First-principles data

Q: What does r2SCAN give for crystalline InGaZnO4 (R3m) containing 7.7×10²⁰ cm⁻³ of substitutional W on 6.25% of the Ga positions (crystal with Ga and Zn in separate layers, periodic array of neutral dopants, at the undoped r2SCAN lattice, site symmetry 3m) (remark: not checked against measurements; another form is close in energy, and other methods may prefer it)?
A: The average W nearest-neighbor distance is 1.984 angstrom, the d_min(W–NN) is 1.927 angstrom, the maximum nearest-neighbor (NN) distance d_max of W is 2.084 angstrom, the magnitude of the W off-centring from the lattice site is 0.00 angstrom, the total magnetization per dopant atom is 2.02 μB and the mean NN distance dNN of the replaced atom (undoped host) is 1.932 angstrom.